DFT results

With r2SCAN, we obtain for CrMoV₂ (F4̄3m, No. 216) an ε″ (interband, 0.5 eV) of 66, an ε″ (interband, 0.75 eV) of 32, an ε″ (interband, 1 eV) of 31, an ε″ (interband, 1.25 eV) of 32, an ε″ (interband, 1.5 eV) of 29 and an ε″ (interband, 2 eV) of 33. With r2SCAN, we obtain for Sc4Rh3Pd (P4/mmm) an ε″ (interband, 3 eV) of 6.1 and an ε″ (interband, 5 eV) of 13. With r2SCAN, we obtain for YRhPtAu (Pmmm) an ε″ (interband, 3 eV) of 21 and an ε″ (interband, 5 eV) of 7.5. With r²SCAN+rVV10, we obtain for Sr2GaGeAs (P21/m) an ε″ (interband, 3 eV) of 11 and an ε″ (interband, 5 eV) of 7.3.